At the HSE03 level, TaAu2Ga [Cmmm] shows a calculated energy band gap of 0.00 eV.

According to HSE06, GaAl3N3P [Cm] ((010) plane strained biaxially by -3%) has a calculated energy band gap of 1.40 eV.

At the PBEsol+D3 level, SrCa2Ga4 [Immm] ((001) plane strained biaxially by +3.6%) shows a calculated energy band gap of 0.00 eV.

According to r2SCAN, ordered SrAl0.5Ga1.5S2Se2 [Pm] has a calculated energy band gap of 2.87 eV.

At the HISS level, Sc3BiSeTe5 [Cm] shows a calculated energy band gap of 1.47 eV.

According to HSE06, CaMnF6 [R-3] ((0001) plane strained biaxially by +1%) has a calculated energy band gap of 5.62 eV.

According to HSE06, CsCaLaI6 [P312] has a calculated energy band gap of 4.64 eV.

At the CAM-B3LYP level, ordered AgAlSeTe0.5S0.5 [P1] (pressurized to 2 GPa) shows a calculated energy band gap of 5.07 eV.

At the sX-LDA level, GaAl2PBi2 [Imm2] shows a calculated energy band gap of 0.00 eV.

At the HSE06 level, Ti8Mo2NiPt [I4/mmm] shows a calculated energy band gap of 0.00 eV.

At the HSE06 level, CaMg2H6 [P4/mmm] (cell parameters taken from SrMg2H6) shows a calculated energy band gap of 3.50 eV.

According to HSEsol, Ti2ZrVGe2 [P-4m2] ((001) plane strained biaxially by -1%) has a calculated energy band gap of 0.00 eV.